Simulation summary

S substituting for Si at the coincidence interface of C54 TiSi2(001) with Ta-terminated WC-type TaN(0001), most stable site, one solute atom per 1.38 nm², matched at 7:19 surface cells, rotated by 4.2°, TaN strained by -1.2% and -1.8%, with a the shortest axis and c the longest
functional: DFT-r2SCAN
remark: an idealized interface, with no sites tried inside the TaN; the host has moments that may be an artifact
r_min(S–Ti) measured from the solute: 2.42 Å
r_min(S–Si) measured from the solute: 2.47 Å
r_min(S–Ta) measured from the solute: 2.49 Å
QTAIM charge of the S solute: -1.32 e
volume of the Voronoi polyhedron around the S solute: 14.3 Å3